First-principles data

## initially clean wurtzite ZnO(10-10) surface after adsorption of 0.7 HBr molecules per nm², surface unit cell of 1.34 nm²
rev-vdW-DF2//r²SCAN+rVV10 results
vacuum potential energy step change from the unmodified surface, relative to the deep-slab potential: 0.07 eV

## reaction Ir(EtCp)(cod)* + H* → Ir(cod)* + EtCpH* on Ir(111), EtCpH: 1-ethylcyclopentadiene, cod: 1,5-cyclooctadiene
rev-vdW-DF2 results
remark: this method missed its lab check; the path may rise further; only an estimate, as no saddle converged
activation barrier from reactants adsorbed at infinite separation: 0.85 eV

## otherwise H-covered 4H-SiC(000-1) with bilayer steps, reaction SiH3* + H* → SiH2* + H2(g) (elimination from an adsorbed fragment; the group's H leaves with the other site's H, and its Si atom bonds to that site) at an atom of a step's edge and a top atom bonded to it (Si-SiH3 and C-H), 2.62 nm² cell
ωB97M-V//r²SCAN+rVV10 with a CCSD(T) cluster correction results
remark: not checked against measurements
reaction energy to the separated products: 2.18 eV
reaction energy to the adsorbed products, before desorption: 2.12 eV
product desorption energy: 0.06 eV

## a free-standing (010) film of 4 cation layers cut from brookite (Pbca) TiO2, indexed on a 9.2 × 5.4 × 5.1 Å cell, bare
r²SCAN+rVV10 results
remark: not checked against measurements
surface stress fxx (x along the 5.12 Å cell edge, tensile > 0): 0.69 N/m
surface stress perpendicular to the 5.12 Å cell edge (tensile positive): -2.17 N/m
magnitude of the shear component of the surface stress along the 5.12 Å axis: 0.00 N/m